When Ge diffusing by the vacancy mechanism in orthorhombic zirconium silicide ZrSi₂ [Cmcm] (on Si's site, paired with a vacancy of Si, axes c < a < b, rich limits set by the pure elements or spontaneous vacancies, ignoring other compounds) is calculated with PBEsol on r2SCAN geometries (remark: the same calculation in r2SCAN missed its lab check; diffusion in real samples may be far faster), the Ea for diffusion, equilibrium cv, Zr-rich is 1.12 eV and the Ea for diffusion, equilibrium cv, Si-rich is 2.26 eV. When Ni diffusing by the vacancy mechanism in hexagonal tantalum nitride TaN [P-62m] (on Ta's site, paired with a vacancy of Ta, rich limits set by the pure elements or spontaneous vacancies, ignoring other compounds) is calculated with PBEsol on r2SCAN geometries (remark: the same calculation in r2SCAN missed its lab check; may not be converged with the cell's size; diffusion in real samples may be far faster), the Ea for diffusion, equilibrium cv, Ta-rich is 6.34 eV and the Ea for diffusion, equilibrium cv, N-rich is 3.65 eV. When Rh diffusing by the vacancy mechanism in orthorhombic molybdenum nitride MoN [Pnma] (on Mo's site, paired with a vacancy of Mo, axes b < c < a, rich limits set by the pure elements or spontaneous vacancies, ignoring other compounds) is calculated with r2SCAN (remark: this method missed its lab check; the perfect host can distort, which makes this less sure; diffusion in real samples may be far faster), the Ea for diffusion, equilibrium cv, Mo-rich is 3.19 eV and the Ea for diffusion, equilibrium cv, N-rich is 2.16 eV. When Ti diffusing by the vacancy mechanism in orthorhombic nickel silicide Ni₂Si [Pnma] (on Ni's site, paired with a vacancy of Ni, axes b < a < c, rich limits set by the pure elements or spontaneous vacancies, ignoring other compounds) is calculated with RPBE on r2SCAN geometries (remark: the same calculation in r2SCAN missed its lab check; diffusion in real samples may be far faster), the Ea for diffusion, equilibrium cv, Ni-rich is 2.42 eV and the Ea for diffusion, equilibrium cv, Si-rich is 1.65 eV. We ran RPBE on r2SCAN geometries on Nb diffusing by the vacancy mechanism in cubic intermetallic ScAl [Pm-3m] (on Sc's site, paired with a vacancy of Sc, rich limits set by the pure elements or spontaneous vacancies, ignoring other compounds) (remark: the same calculation in r2SCAN missed its lab check; the whole cell distorts, so it may depend on the cell's size; diffusion in real samples may be far faster) and found that its Ea for diffusion, equilibrium cv, Sc-rich is 2.34 eV and its Ea for diffusion, equilibrium cv, Al-rich is 1.47 eV. We ran RPBE on r2SCAN geometries on Si migration by the vacancy mechanism in RuTi [Pm-3m] (on Ru's site, paired with a vacancy of Ru, rich limits set by the pure elements or spontaneous vacancies, ignoring other compounds) (remark: the same calculation in r2SCAN missed its lab check; a structure wasn't relaxed in its final electronic state; an upper bound; diffusion in real samples may be far faster) and found that its Ea for diffusion, equilibrium cv, Ru-rich is 6.05 eV and its Ea for diffusion, equilibrium cv, Ti-rich is 4.57 eV. When La diffusing by the vacancy mechanism in cubic titanium nitride TiN [Fm-3m] (on Ti's site, paired with a vacancy of Ti, rich limits set by the pure elements or spontaneous vacancies, ignoring other compounds) is calculated with r2SCAN (remark: this method missed its lab check; diffusion in real samples may be far faster), the Ea for diffusion, equilibrium cv, Ti-rich is 5.43 eV and the Ea for diffusion, equilibrium cv, N-rich is 3.22 eV. We ran r2SCAN on Ge diffusing by the vacancy mechanism in hexagonal vanadium nitride VN [P-6m2] (on V's site, paired with a vacancy of V, rich limits set by the pure elements or spontaneous vacancies, ignoring other compounds) (remark: this method missed its lab check; a structure wasn't relaxed in its final electronic state; diffusion in real samples may be far faster) and found that its Ea for diffusion, equilibrium cv, V-rich is 6.74 eV and its Ea for diffusion, equilibrium cv, N-rich is 4.03 eV.